## AuPS2 (Pm)
r2SCAN+D4 results
remark: doubtful
one-third of the trace of the high-frequency dielectric tensor: 7.000
directionally averaged long-wavelength refractive index: 2.646

## chalcopyrite AgAlTe2, +0.8% uniaxial strain along [110]
HLE16 results
one-third of the trace of the high-frequency dielectric tensor: 6.174
directionally averaged long-wavelength refractive index: 2.485

## CsK2Cu3As2 (R-3m), at 8 GPa
DFT (r2SCAN) results
remark: doubtful
one-third of the trace of the high-frequency dielectric tensor: 9.018
directionally averaged long-wavelength refractive index: 3.003

## Cs2SeI4 (I4/mmm), -1.2% biaxial strain in the (001) plane
SOGGA results
one-third of the trace of the high-frequency dielectric tensor: 3.871
directionally averaged long-wavelength refractive index: 1.967